## InB3N4 [No. 215]
r2SCAN results
lattice parameter a: 4.012 Å
ρ: 5.228 g/cm³
average nearest-neighbour interatomic distance: 1.711 Å
shortest N–neighbor distance in the first coordination shell: 1.674 Å
longest N bond length in the first coordination shell: 1.674 Å

## Al5N2P3 [R3m], on the lattice of Al5N2As3
GW (G0W0@HSE06) results
theoretical energy band gap: 1.04 eV

## Sc3ZrSn2 [P-4m2]
LDA results
E_form: -0.63 eV/atom

## B2PAs [No. 115], at 12 GPa
r2SCAN results
remark: without LO-TO splitting
top zone-centre optical mode: 823 cm^-1

## AlInGa2Sb3As [No. 8]
HISS results
theoretical minimum direct energy gap: 1.095 eV

## B2 VRu [No. 221]
SCAN+rVV10 results
E_form: -0.34 eV/atom

## MgLa4Cu [No. 123]
r2SCAN results
V/N: 30.5 Å^3/atom

## V4NiGaC2 [No. 187]
MACE-MPA-0 (machine-learned potential) results
elastic constant C44: 28.05 GPa
νH: 0.373
aggregate compressional wave velocity VP: 6.021 km/s
polycrystalline shear wave velocity: 2.707 km/s
Debye temperature from elastic constants: 403.0 K

## ZnPSe3 [R-3]
r2SCAN+D3(BJ) results
directionally averaged hole effective mass (harmonic mean): 0.627 m0
maximum phonon frequency at Γ (simulation cell): 483.8 cm^-1

## SrCdSn2O6 [No. 146]
PBEsol results
total (electronic + ionic) dielectric constant: 12.2

## LiLu2RuO6 [P21/c]
PET-OMat-S (machine-learned potential) results
remark: without LO-TO splitting
top zone-centre optical mode: 660 cm^-1

## Pb6HgSe7 [No. 139]
mBEEF results
E_form: -0.44 eV/atom

## ordered ZnS0.75Te0.25 [No. 38]
PET-MAD-S 1.6 (machine-learned potential) results
E_form: -0.85 eV/atom

## Sn2S3 [No. 12]
rVV10 results
remark: doubtful: it relaxed to a cell whose proportions differ from the given one's by over 8%; without LO-TO splitting
top zone-centre optical mode: 267 cm^-1

## Ga2AlP2As [No. 8], ε_[100] = +0.8%, uniaxial
PBEsol results
theoretical energy band gap: 1.26 eV

## Ta2W2S7Se [No. 156]
r2SCAN+D3(BJ) results
E_form: -1.08 eV/atom